Calculated properties

We ran LC-ωPBE on an O3≡Si• dangling bond near the SiO2/Si(110) interface (4.3 Å into the amorphous SiO2 from interface 2, total charge 0, reaction: Si• + H2 → Si-H + H) (remark: one path at one site in one model; the products have a lower arrangement; the same calculation in HSE06 missed its lab check) and found that its reverse barrier is 0.17 eV.
When an O vacancy near the interface of amorphous Al2O3 on bixbyite In2O3(001) (5.1 Å into the amorphous Al2O3 from interface 2, total charge +1, reaction: H in the O vacancy → the vacancy + H on a nearby anion) is calculated with HISS (remark: one path at one site in one model; the products have a lower arrangement; not checked against measurements), the reverse barrier is 0.05 eV and the reaction energy (final less initial state) is 2.64 eV.
We ran rev-vdW-DF2//r2SCAN+rVV10 on the etch step *GaCl2 + HF(g) → *GaCl2-F + H (on 1 N) (HF splitting its H-F bond) on GaN(0001), with three Cl for every four top Ga atoms (1.05 nm² slab cell) (remark: not checked against measurements; a barrierless path may exist; a higher saddle may lie on the way; other bonds change too; the polar slab has an unscreened field; the product isn't quite the equation's; the saddle covers only a later part of the step; the saddle covers only part of the step) and found that its reverse barrier is 0.54 eV.
We ran HISS on a regular Ga-O bond near the interface of amorphous Al2O3 on β-Ga2O3(-201) (1.8 Å into the β-Ga2O3 from interface 1, total charge 0, reaction: Ga-O + H2 → Ga-H + H-O) (remark: one path at one site in one model; the products have a lower arrangement; not checked against measurements) and found that its reverse barrier is 0.27 eV.
We ran HISS on an O vacancy in the interfacial region between Al2O3 and the As-terminated In0.5Ga0.5As(001) substrate (1.8 Å into the amorphous Al2O3 from interface 1, the upper As-terminated (001) face of In0.5Ga0.5As against Al2O3, total charge +1, reaction: H in the O vacancy → the vacancy + H on a nearby anion) (remark: one path at one site in one model; an end point may not be fully relaxed; may include a change elsewhere in the stack; more than one step, with one saddle converged; the path dips below its end; not checked against measurements) and found that its reverse barrier is 0.72 eV.
When the ligand transfer O* + SiF4 → O-SiF3* + F*, which hands F to a top Ga atom (originally bonded to 3 O) on pristine β-Ga2O3(010) (1.37 nm² slab cell) is calculated with ωB97M-V//r2SCAN+rVV10 (remark: not checked against measurements; a higher saddle may lie on the way; the saddle covers only a later part of the step; the saddle covers only part of the step; the surface is metastable, as it has a lower form), the reverse barrier is 0.25 eV.
When a regular Si-O bond near the boundary between an amorphous SiO2 layer and its amorphous InGaZnO4 underlayer (model 2) (2.1 Å into the amorphous SiO2 from interface 1, total charge 0, reaction: Si-O + H2 → Si-H + H-O) is calculated with r2SCAN+rVV10 (remark: one path at one site in one model; may include a change elsewhere in the stack; not checked against measurements), the reverse barrier is 0.98 eV.
When the etch step (*Si)SiCl3 + H(g) → *Si• + SiHCl3(g) (H• breaking the last Si-Si back bond; once the site has reacted with 2 Cl2) on Si0.5Ge0.5(100)-(2×1) with one Cl per dimer atom (1.22 nm² slab cell) is calculated with r2SCAN+rVV10 (remark: this method missed its lab check on barriers; includes the strain of a crowded layer; one random arrangement of the alloy; other bonds change too; semilocal DFT tends to lower or remove radicals' barriers; the saddle covers only part of the step), the reverse barrier (from the adsorbed products) is 4.05 eV.
When regular gallium-oxygen bond near the interface of amorphous HfO2 on amorphous InGaZn4O7 (2.1 Å into the amorphous InGaZn4O7 from interface 1, total charge 0, reaction: Ga-O + H2 → Ga-H + H-O) is calculated with HISS (remark: one path at one site in one model; the products have a lower arrangement; not checked against measurements), the reverse barrier is 0.52 eV and the reaction energy (final less initial state) is -0.17 eV.
We ran HISS on the Si dangling bond with one Ge, one O and one Si neighbour near the interface of HfO2/SiO2 on (001)-oriented Si0.75Ge0.25 strained to Si (0.6 Å into the Si0.75Ge0.25 from interface 1, the upper (001) face of Si0.75Ge0.25 against SiO2, total charge 0, reaction: Si-F + H2O → Si-OH + HF) (remark: one path at one site in one model; more than one step, with one saddle converged; not checked against measurements) and found that its reverse barrier is 1.46 eV.
We ran RPBE//r2SCAN+rVV10 on the etch step (*Si)SiF3 + HF(g) + HF(g) → *SiH + HF(g) + SiF4(g) (HF breaking the last Si-Si back bond, with a second HF as the proton's relay; once the site has reacted with 2 HF) on Si(110) surface with each topmost Si atom bonded to one H atom (A_cell = 1.25 nm²) (remark: r2SCAN+rVV10 missed its lab check on barriers; may include the relief of strain in an etched pit) and found that its reverse barrier (from an intermediate) is 4.96 eV.
We ran r²SCAN on a normal Si-Si bond near the interface between SiO2 and Si0.5Ge0.5(001) strained to the Si lattice constant (1.6 Å into the Si0.5Ge0.5 from interface 1, total charge +1, reaction: Si-H-Si → Si-Si + H on a nearby anion) (remark: one path at one site in one model; the products have a lower arrangement; not checked against measurements) and found that its reverse barrier is 0.70 eV and its reaction energy (final less initial state) is 0.74 eV.
When silicon dangling bond with two N neighbors and one O neighbor, near the interface between Si(001) and Si2N2O (3.4 Å into the amorphous Si2N2O from interface 2, total charge +1, reaction: Si-H + H on an anion → bare Si + H2) is calculated with HISS (remark: one path at one site in one model; the bonds that change differ from those named; not checked against measurements), the reverse barrier is 0.93 eV.
We ran r²SCAN on vacant O site near the boundary between non-crystalline Al2O3 and non-crystalline In3GaZn2O8 (1.7 Å into the amorphous In3GaZn2O8 from interface 2, total charge +2, reaction: H in the O vacancy + H on a nearby anion → the vacancy + H2) (remark: one path at one site in one model; may include a change elsewhere in the stack; the products have a lower arrangement; not checked against measurements) and found that its reverse barrier is 0.06 eV and its reaction energy (final less initial state) is 1.27 eV.
When the etch step (*O)SiF3 + HBr(g) → *OH + SiBrF3(g) (HBr breaking the last Si-O back bond; once the site has reacted with 2 HF) on α-cristobalite SiO2(101) surface with 4.9 single silanols/nm² (A_cell = 1.63 nm²) is calculated with HSE06-D3(BJ)//r2SCAN+rVV10 with a CCSD(T) cluster correction (remark: r2SCAN+rVV10 missed its lab check on barriers; a higher saddle may lie on the way; the saddle covers only a later part of the step; the saddle covers only part of the step), the reverse barrier (from the adsorbed products) is 0.99 eV.
When the etch step (*N)2(*NH)Si(NH2) + HF(g) + HF(g) → (*N)2(*NH)SiF + HF(g) + NH3(g) (HF replacing NH2, with a second HF as the proton's relay) on (0001) surface of β-Si3N4 with 6.0 NH2 nm⁻² and 6.0 NH nm⁻² (1.50 nm² slab cell) is calculated with ωB97M-V//r2SCAN+rVV10 with a CCSD(T) cluster correction (remark: r2SCAN+rVV10 missed its lab check on barriers; a higher saddle may lie on the way; the saddle covers only a later part of the step; the saddle covers only part of the step), the reverse barrier (from the adsorbed products) is 1.56 eV.